Calculated properties

* IrRhAl₆ (space group P-6m2), at the lattice parameters of IrRhCu₆: vdW-DF-cx density of states N(E) averaged over approximately EF ± 0.2 eV 0.244 states/eV per atom